Computed values

Q: What does r2SCAN, Reuss's bound at 300 K give for β-Mg$_3$As$_2$ in #164?
A: The Reuss bulk modulus at 300 K by r2SCAN is 55 GPa.

Task: estimate the PBE against the same mixture result for hexagonal niobium aluminum boride Nb$_5$Al$_3$B in #193 (compare: mixture).
Answer: energy in PBE above the mixture of its competing phases 17 meV per atom